{"formula": "clean, distorted cubic TaN(100) surface", "case": "Cl atom (bonded to Ta of the surface) of adsorbed atomic Cl, coverage 0.65 per nm²", "xc": "RPBE ΔSCF on r2SCAN+rVV10 geometries", "remark": "not checked against measurements; the thin slab distorts; the surface is metastable, as it has a lower form; the slab is probably too thin, so it may be 0.4 eV off", "ΔBE(Cl 2p3/2) vs. Cl bonded to H in HCl(g) (adsorbate-free surface work function Φ added) [eV]": -5.71}
{"formula": "hydroxylated m-HfO₂(1̄11) with terminal and bridging OH coverages of 2.3 and 2.3 nm⁻²", "case": "Cl atom (in CH3Cl2Si; bonded to Si; accepting an H bond from O) of reacted SiMeCl3 (split into CH3Cl2Si (on Hf and O) and Cl (on Hf)), coverage 0.76 per nm²", "xc": "r2SCAN ΔSCF on r2SCAN+rVV10 geometries", "remark": "not checked against measurements; other products may be lower", "core-level Cl 2p3/2 binding-energy shift (relative to Cl bonded to Si in gaseous SiMeCl3) [eV]": -1.10, "initial-state part of the Cl 2p3/2 shift (relative to Cl bonded to Si in gaseous SiMeCl3) [eV]": -0.02, "final-state (screening) part of the Cl 2p3/2 shift (relative to Cl bonded to Si in gaseous SiMeCl3) [eV]": -1.08}
{"formula": "(101̄0)-oriented AlN whose outermost Al atoms each carry one NH₂ and whose outermost N atoms each carry one H", "case": "Cl atom (bonded to Si; accepting 2 H bonds from N; one of 2 alike) of intact adsorbed SiCl4, coverage 1.08 per nm²", "xc": "r2SCAN ΔSCF on r2SCAN+rVV10 geometries", "remark": "not checked against measurements", "E_B(Cl 2p3/2) − E_B(Cl 2p3/2, Cl bonded to Si in SiCl₄ gas) [eV]": -4.27, "initial-state contribution to the Cl 2p3/2 core-level shift relative to Cl bonded to Si in gas-phase SiCl₄ [eV]": -2.84, "final-state contribution to the Cl 2p3/2 core-level shift relative to Cl bonded to Si in gas-phase SiCl₄ [eV]": -1.43}
{"formula": "bare TiN(100)", "case": "Cl atom (in Cl3Si; bonded to Si, and to Ti of the surface; one of 2 alike) of the adsorbed product of the step SiCl3* → SiCl2* + Cl* (earlier: Si2Cl6 dissociates at its bond to SiCl3; SiCl3 = trichlorosilyl), coverage 0.86 per nm²", "xc": "r2SCAN ΔSCF on r2SCAN+rVV10 geometries", "remark": "not checked against measurements; the program warned about the relaxation's electronic state; the product may have lower forms", "ΔBE(Cl 2p3/2) vs. Cl bonded to Si in Si₂Cl₆(g) (adsorbate-free surface work function Φ added) [eV]": -3.94, "Cl 2p3/2 BE shift, initial-state part (adsorbate-free surface WF added, reference: Cl bonded to Si in gas-phase Si₂Cl₆) [eV]": -1.77, "electronic relaxation part of the work-function-corrected chlorine 2p3/2 XPS shift vs. Cl attached to Si in Si₂Cl₆ vapour (Φ of the adsorbate-free surface added) [eV]": -2.17}